{"compound": "HoAu2", "space_group": "I4/mmm", "method": "GGA-PBEsol", "unit-cell edge length a [Å]": 3.691, "unit-cell parameter c [Å]": 8.980, "ρ [g/cc]": 15.17, "mean NN distance [Å]": 2.991, "minimum interatomic distance [Å]": 2.991, "observed": "a = 3.676, c = 8.934 Å (CaC2 type)"}
{"compound": "YAlO2S", "space_group": "P4mm", "system": "Ca substituting for Y, 25% Ca", "method": "HSE06", "calculated largest spacing between adjacent energy levels near the Fermi level [eV]": 4.571, "calculated electronic gap between occupied and empty levels [eV]": 0.000}
{"compound": "Li4SrBi2", "space_group": "R-3m", "system": "neutral vacant Sr site, 49-atom host supercell, chemical potentials taken from the elemental phases", "method": "r²SCAN", "E_f [eV]": 3.79}
{"compound": "Bi2Sb4Se3Te6", "space_group": "P3m1", "system": "Ti substituting for Bi (next to 6 Te), on 1 of 6 sublattice sites", "method": "PET-OMat-S+D3(BJ) (machine-learned potential)", "energy of substitution [eV]": -0.91}
{"compound": "TaW2Mo", "space_group": "Pmmm", "system": "neutral vacant W site (next to 4 Mo and 4 W), simulation box of 32 atoms", "method": "GGA-PBEsol", "electronic density of states near the Fermi level (within about 0.4 eV) [states/eV per atom]": 0.593}
{"compound": "LaNiCuSi2", "system": "(100) film, about 8 Å thick (on the ordered crystal's own axes)", "method": "HISS+SOC", "calculated energy gap [eV]": 0.00}
{"compound": "Cs2PbZn2S4", "space_group": "C2/m", "system": "(010) surface, 4.0 Å film", "method": "r²SCAN", "calculated smallest direct gap [eV]": 2.547}
{"compound": "La9Ga4 (101)", "space_group": "I4/m", "system": "thickness t = 4.7 Å", "method": "GGA-PBEsol", "surface energy per unit area [J/m²]": 0.97}
{"compound": "AlGaIn6N6As2", "space_group": "Cm", "method": "HSE06", "electronic density of states near the Fermi level (within about 0.4 eV) [states/eV per atom]": 0.055}
{"compound": "NiAu4Zn3", "space_group": "P4/mmm", "system": "(110) surface, 8.8 Å film", "method": "AM05", "remark": "doubtful", "electronic density of states near the Fermi level (within about 0.2 eV) [states/eV per atom]": 0.403}
{"compound": "PdAu (100)", "space_group": "Pmma", "system": "thickness t = 9.3 Å", "method": "GGA-PBEsol", "electronic density of states near the Fermi level (within about 0.2 eV) [states/eV per atom]": 0.870}
{"compound": "Mg2STe (110)", "space_group": "I-42d", "system": "thickness t = 8.6 Å", "method": "HSE06", "surface energy per unit area [J/m²]": 0.44}
{"compound": "ScIr2NiB", "space_group": "P4/mmm", "system": "neutral antisite Ni on the Sc sublattice, simulation box of 30 atoms", "method": "GGA-PBEsol", "electronic density of states near the Fermi level (within about 0.4 eV) [states/eV per atom]": 0.618, "spin polarisation near the Fermi level [%]": -22.92, "net μ_spin per cell [μ_B]": 2.176, "maximum spin magnetic moment on a single atom [μ_B]": 1.115}
{"compound": "Pb4SnSTe4 (010)", "space_group": "Cm", "system": "thickness t = 6.9 Å", "method": "GGA-PBEsol", "calculated energy gap [eV]": 0.32}
{"compound": "In5GaTeSe5", "system": "neutral antisite Te on the Se sublattice (site 2 of 5) in a sheet, 36-atom host supercell, chemical potentials taken from the elemental phases", "method": "GGA-PBEsol", "E_f [eV]": 0.36}
{"compound": "Hf3AlN", "space_group": "Cmcm", "system": "Pb substituting for Al, on 1 of 6 sublattice sites", "method": "r²SCAN", "unit-cell edge length a [Å]": 3.316, "cell parameter along the b axis [Å]": 11.43, "unit-cell parameter c [Å]": 8.889, "average bond length at the dopant site (8 nearest neighbors) [Å]": 2.945, "relative change in mean atomic volume [%]": 1.339}
{"compound": "In2AlF6", "space_group": "C2/m", "system": "(010) surface, 14.5 Å film", "method": "LDA", "remark": "doubtful", "WF [eV]": 6.10}
{"compound": "ZrSnTeS3", "system": "two-dimensional crystal", "method": "r²SCAN", "remark": "doubtful: the cell and its end members may not have kept one structure", "alloy formation energy referenced to the corresponding ZrSnTe4 and ZrSnS4 sheets [meV per atom]": 12.02}
{"compound": "In2Ga4P3As3", "space_group": "P1", "system": "neutral antisite As on the In sublattice (next to 4 As), simulation box of 24 atoms", "method": "LDA", "calculated electronic gap between occupied and empty levels [eV]": 0.000}
{"compound": "NiCuAl2 (11-20)", "space_group": "R3m", "system": "thickness t = 6.8 Å", "method": "SOGGA", "WF [eV]": 4.21}
{"compound": "YIr2GaSi", "space_group": "P4/nmm", "method": "PET-OMat-S (machine-learned potential)", "K0 [GPa]": 159}
{"compound": "Ba2Mg3Si4", "space_group": "P-1", "system": "As substituting for Si (site 2 of 4), on 1 of 16 sublattice sites", "method": "optB88-vdW", "electronic density of states near the Fermi level (within about 0.4 eV) [states/eV per atom]": 0.230}
{"compound": "Pt5Se9Te", "space_group": "P3m1", "system": "neutral antisite Se on the Pt sublattice (site 3 of 5), 60-atom host supercell, chemical potentials taken from the elemental phases", "method": "r²SCAN", "remark": "doubtful: it includes the strain energy of another functional's geometry", "E_f [eV]": 2.13}
{"compound": "Ti6ZnBi", "space_group": "Pm-3", "system": "Pb substituting for Bi, on 1 of 4 sublattice sites", "method": "AM05", "electronic density of states near the Fermi level (within about 0.4 eV) [states/eV per atom]": 1.416}
{"compound": "RhNbO4 (010)", "space_group": "P2/c", "system": "thickness t = 17.1 Å", "method": "r²SCAN+D3(BJ)", "calculated smallest direct gap [eV]": 1.139}
{"compound": "Ag2La4HgSn", "space_group": "Pmmm", "system": "Pb substituting for Sn, 1 in 4", "method": "SevenNet-l3i5 (machine-learned potential)", "energy of substitution [eV]": 0.42}
{"compound": "LaCu4In", "space_group": "F-43m", "method": "SCAN", "formation enthalpy [eV per atom]": -0.25}
{"compound": "Ge2SeTe", "space_group": "Pmc2_1", "method": "rev-vdW-DF2", "harmonic mean of the directional hole effective masses [m₀]": 0.291, "isotropic shear modulus μ (Hill approximation) [GPa]": 14.40, "aggregate Young's modulus Y (VRH) [GPa]": 36.57, "isotropic Poisson ratio (VRH)": 0.270}
{"compound": "ScZrRu2", "space_group": "Fm-3m", "method": "PBEsol+DMFT", "calculated energy gap [eV]": 0.00}
{"compound": "Hf5ZrAl2C2", "space_group": "Amm2", "method": "GGA-PBEsol", "electronic density of states near the Fermi level (within about 0.4 eV) [states/eV per atom]": 0.605, "alloy formation enthalpy from the Cmcm parent compounds Zr3AlC and Hf3AlC [meV per atom]": 0.076}
{"compound": "ScFe4As2 (100)", "space_group": "P4_2/mnm", "system": "thickness t = 10.4 Å", "method": "PBEsol+DMFT", "maximum long-time d-shell magnetic moment in the paramagnetic phase [μ_B]": 2.293, "maximum instantaneous local moment of a d shell [μ_B]": 2.599}
{"compound": "VCrGe2O8", "space_group": "Imm2", "method": "HSE06", "net magnetic moment μ [μ_B/atom]": 0.25}